First-principles data

Calculations on Cs3BrI2 [Cmmm] with GGA-PBEsol yield a m$_{h}$* (harmonic average over directions) of 0.880 m_0, an arithmetic mean of the Voigt and Reuss shear moduli of 8.23 GPa and an aggregate Young's modulus Y (VRH) of 20.54 GPa. With r2SCAN+rVV10, we obtain for KLaTi$_{2}$O$_{6}$ [I$\bar{4}$2m, no. 121] (remark: doubtful) a m$_{h}$* (harmonic average over directions) of 1.255 m_0. With vdW-DF-cx, we obtain for CsNaF$_{2}$ [R$\bar{3}$m, no. 166] (remark: doubtful) a m$_{h}$* (harmonic average over directions) of 2.338 m_0. Calculations on Bi4S4I3Cl [Pm] with PBE+D3(BJ) yield a m$_{h}$* (harmonic average over directions) of 0.611 m_0 and a mixing enthalpy with respect to Pnma BiSCl and Pnma BiSI of 6.815 meV atom⁻¹.